{"compound": "Mo((CH3)3CN)2(N(CH3)2)2 adsorbed on Mo(110) precovered with 11.4 Si per nm²", "system": "surface cell area 1.75 nm²", "method": "rev-vdW-DF2", "remark": "the surface itself rearranges", "shortest bond from adsorbate Mo to surface Si [Å]": 2.43, "shortest bond from adsorbate N to surface Si [Å]": 1.75, "longest C-C bond length within the adsorbate [Å]": 1.54, "longest Mo-N bond length within the adsorbate [Å]": 2.53, "longest C-N bond length within the adsorbate [Å]": 1.52}
{"compound": "Ni monomer on W(100)", "method": "RPBE", "remark": "the same calculation in r2SCAN+rVV10 missed its lab check on metal adatoms", "adsorption energy from the free atom (negative if bound) [eV]": -4.581}
{"compound": "amorphous SiO2 with 4.1 OH per nm²", "system": "reaction O-H* + O-Si(OEt)3* → (O)2Si(OEt)2* + EtOH (later ligand exchange; following O-H* + Si(OEt)4 → O-Si(OEt)3* + EtOH; the grafted Si is bonded to one O of the surface), 1.45 nm² cell", "method": "rev-vdW-DF2//r2SCAN+rVV10", "remark": "not checked against measurements; one patch of a glass that a learned potential made", "reaction energy (to the separated products) [eV]": 1.00, "reaction energy (to the separated products, at the best site found) [eV]": 0.74, "reaction energy (to the adsorbed products, before desorption) [eV]": 0.61, "desorption energy of the gaseous product [eV]": 0.39}
{"compound": "amorphous In-Ga-Zn oxide (In:Ga:Zn = 3:1:1)", "system": "O atom (of a hydroxyl; neighbours Ga at 2.15 Å (which has 5 O), In at 2.16 Å (5 O); H at 0.967 Å; 0.97 Å from the defect) at interstitial H (charge +1; as a hydroxyl; nearest metals Ga at 2.6 Å, In at 2.6 Å, In at 2.6 Å, In at 3.0 Å and Zn at 3.2 Å)", "method": "r2SCAN with half a core hole", "remark": "such values missed their lab check; a learned potential made the glass", "shift of the onset of the O K-edge absorption (relative to the same atom without the defect) [eV]": 1.83, "shift of the centroid of the O K-edge absorption (relative to the same atom without the defect) [eV]": 1.14}
{"compound": "rock salt AlN with Ca on 4.17% of the cation sites and Si on 4.17% of the cation sites", "system": "stress-free, one quasi-random Al44Ca2Si2N48 cell", "method": "r2SCAN+rVV10", "mean Bader charge of Al [e]": 2.54, "mean Bader charge of Si [e]": 3.13, "mean Bader charge of Ca [e]": 1.36, "mean Bader charge of N [e]": -2.52}
{"compound": "zinc-blende GeSi", "system": "Si_{i} center, an ordered alloy, charge -1, spin 1/2, about C1 symmetry, nucleus: Si with 3 Ge at 2.34 to 2.56 Å and 1 Si at 2.46 Å, part of the defect, 2.55 Å from the atom with the most spin", "method": "DD-PBE0 on HSE06 geometries", "remark": "the state is in doubt; probably depends on the cell's size", "net spin on the atom (in its Voronoi cell) [electrons]": 0.131}
{"compound": "Si-I", "system": "Ga_{Si}-Ga_{Si} associate, charge -1, spin 1/2, about D3d symmetry, nucleus: Si with 3 Si at 2.34 to 2.36 Å and 1 Ga at 2.38 Å, 2.38 Å from the atom with the most spin, mean of 6 alike", "method": "DD-PBE0 on HSE06 geometries", "net spin on the atom (in its Voronoi cell) [electrons]": 0.028}
{"compound": "loss of H⁺ from the neutral complex [Cu(C6H6O7)(H2O)3] to give [Cu(C6H5O7)(H2O)3]⁻ in water", "system": "ligand, in any protonation state: citrate", "method": "ωB97M-V/C-PCM//B3LYP-D4 with no outer waters and a literature proton hydration energy", "remark": "the same calculation in ωB97M-V/SMD missed its lab check", "pKa at 25 °C": 5.0}
{"compound": "reaction Ti(Cp)* → Ti* + (Cp)* on Al-terminated γ-TiAl(110)", "method": "rev-vdW-DF2", "remark": "this method missed its lab check", "activation barrier from the adsorbed reactant [eV]": 2.44}
{"compound": "non-crystalline In–Ga–Zn oxide with [In]:[Ga]:[Zn] = 1:4:1", "system": "O atom (bonded to 4 Ga; 2.50 Å from the defect) at interstitial H (charge +1; as a hydroxyl; nearest metals Ga at 2.4 Å, Ga at 2.6 Å, In at 2.6 Å, Ga at 2.8 Å and Ga at 2.9 Å)", "method": "r2SCAN", "remark": "such values missed their lab check; a learned potential made the glass; includes a lasting rearrangement of the glass; the sign means little, as η is near 1", "quadrupole coupling C_Q of ¹⁷O [MHz]": -3.42, "field-gradient asymmetry η": 0.99}
{"compound": "amorphous In-Ga-Zn oxide (In:Ga:Zn = 1:3:2)", "system": "O atom (bonded to 1 In and 2 Ga; 3.01 Å from the defect) at an O vacancy (charge 0; the missing O was bonded to 1 In, 1 Ga and 2 Zn; nearest metals Ga at 1.5 Å, Zn at 1.5 Å, Zn at 2.3 Å, In at 2.7 Å and Ga at 3.4 Å)", "method": "r2SCAN", "remark": "not checked against measurements; a learned potential made the glass; with the core hole its sign may differ", "initial-state O 1s binding-energy shift (relative to its element's mean in the defect-free film) [eV]": 0.25, "initial-state O 1s binding-energy shift (relative to the same atom without the defect) [eV]": 0.17}
{"compound": "Ag", "space_group": "Fm-3m, No. 225", "system": "S substituting for Ag at the unstable stacking fault for 1/6[11-2] slip on (111)", "method": "PBEsol on r2SCAN geometries", "remark": "not checked against measurements", "segregation energy (on the site nearest the fault plane, negative if bound) [eV]": -0.099}
{"compound": "non-crystalline InGaZnO4 formed by cooling at 3 kelvin per picosecond", "system": "Ga atom (bonded to 5 O; 4.00 Å from the defect) at interstitial H (charge -1; as a hydroxyl; nearest metals Ga at 2.4 Å, Ga at 2.4 Å, In at 2.6 Å, In at 2.7 Å and In at 2.9 Å)", "method": "r2SCAN", "remark": "such values missed their lab check; a learned potential made the glass; metals trap two of the electrons, and in HSE06 such forms are almost never as stable as charge +1", "quadrupole coupling C_Q of ⁷¹Ga [MHz]": -19.2, "field-gradient asymmetry η": 0.52}
{"compound": "tungsten-electrode stack, W(110)/a-HfO2/W(110), with one oxygen vacancy", "system": "at interface 1, 1.2 Å away from the last atomic plane of the electrode, bonded to 1×Hf and 3×W, 8.8×10¹³ cm⁻²", "method": "LAK", "remark": "one site in one model; not checked against measurements", "formation energy at the electrode's Fermi level (against O2 molecules) [eV]": 4.07, "scavenging energy to move this site's O into the electrode (negative if favourable) (between the electrode's inner atoms) [eV]": 4.73, "energy to move this site's O to the nearer interface (negative if favourable) [eV]": -0.23}
{"compound": "bare RuAl(110)", "system": "C atom (bonded to 3 H and Si) of intact adsorbed SiMeCl3, coverage 1.00 per nm²", "method": "r2SCAN ΔSCF on r2SCAN+rVV10 geometries", "remark": "its lab check passed, but had no case like this; at best metastable, as a reacted form is lower", "core-level C 1s binding energy (from the Fermi level, calibrated to one measured line) [eV]": 285.03}
{"compound": "initially unpassivated platinum (110) surface with chlorine adsorbed to an areal density of 13.8 atoms/nm²", "system": "removal of one surface atom as PtCl3(g), 0.87 nm² surface cell", "method": "r2SCAN+rVV10", "remark": "not checked against measurements; a rebuilt layer, which a real surface needn't reach; an upper bound; its electronic state is in doubt", "removal energy (at the easiest site found, with any ligands taken from the surface) [eV]": 2.92}